DFT results

VW3CN3 (P3m1), neutral W vacancy (site 1 of 3), 32-atom cell by DFT-HSE06 → density of states within about 0.4 eV of the Fermi level 0.275 states/eV per atom
CuHf₄Zn (#124), neutral Hf-on-Cu antisite (Hf_Cu), 24-atom simulation cell by DFT-r2SCAN → largest shift of a host atom 0.092 Å
hexagonal Li₃Sb, Hg on the Li site (Hg_Li) (9-fold site), 4.17% Hg-doped by DFT-r2SCAN (remark: doubtful: the moment doesn't fit the electron count, so bands are partly filled on this k-mesh) → net spin moment of the cell 0.630 μB, largest spin moment on one atom 0.085 μB
GeMn₂ (#194), As on the Ge site (As_Ge), 8.33% As-doped by DFT-r2SCAN → density of states within about 0.4 eV of the Fermi level 0.543 states/eV per atom, spin polarisation near the Fermi level -19.89 %, net spin moment of the cell 77.41 μB, largest spin moment on one atom 3.494 μB